AuGa (#62), (001) surface, 16.1 Å thick by MACE-MPA-0 (machine-learned potential) => surface energy 0.6 J/m²
orthorhombic barium hydride, (010) surface, 6.2 Å thick by DFT (PBE) (remark: doubtful: it includes the strain energy of another functional's geometry) => surface energy 0.5 J/m²
PdPtW (#44), (100) surface, 6.9 Å thick by MACE-MPA-0 (machine-learned potential) => surface energy 2.6 J/m²
GeSiTi (#15), (001) surface, 8.6 Å thick by revPBE (remark: doubtful: it includes the strain energy of another functional's geometry) => surface energy 1.5 J/m²
zinc-blende FeN (F-43m), (110) surface, 4.4 Å film by DFT (PBEsol) (remark: doubtful) => surface energy 1.8 J/m²
Hf₃S₃Sb₂ (#189), (101̄0) surface, 18.8 Å thick by DFT (PBE) (remark: doubtful: it includes the strain energy of another functional's geometry) => surface energy 1.0 J/m²
half-Heusler yttrium platinum antimonide, (110) surface, 9.2 Å thick by PET-OMAD-S (machine-learned potential) => surface energy 1.3 J/m²
AlMoTi₂ (#225), (110) surface, 8.9 Å thick by PET-OMat-S (machine-learned potential) => surface energy 2.0 J/m²
C₂NbSi (#160), (112̄0) surface, 9.6 Å thick by optB88-vdW (remark: doubtful: it includes the strain energy of another functional's geometry) => surface energy 1.9 J/m²
ε-FeSi-type nickel monosilicide, (001) surface, 8.9 Å thick by DFT (PBEsol) => surface energy 1.1 J/m²
CuFeMgMo (#99), (110) surface, 7.5 Å thick by DFT (PBE) (remark: doubtful: it includes the strain energy of another functional's geometry) => surface energy 1.4 J/m²
ZrO2 (Pca21), (100) surface, 10.6 Å film by rigid-ion Morse (force field) => surface energy 2.1 J/m² [expt.: ZrO2 (amorphous): mean surface energy 0.5 J/m² (surface in air, drop solution calorimetry)]
Li2MgPb (P63/mmc), (0001) surface, 13.0 Å film by DFT (PBE) (remark: doubtful: it includes the strain energy of another functional's geometry) => surface energy 0.3 J/m²
AlMoNb (#156), (112̄0) surface, 9.0 Å thick by r²SCAN+SOC (remark: doubtful: it includes the strain energy of another functional's geometry) => surface energy 2.3 J/m²
gallium antimonide, (110) surface, 6.6 Å thick by revPBE (remark: doubtful: it includes the strain energy of another functional's geometry) => surface energy 0.4 J/m²
GeNiPdSi (#31), (100) surface, 8.4 Å thick by DFT (PBE) => surface energy 1.3 J/m²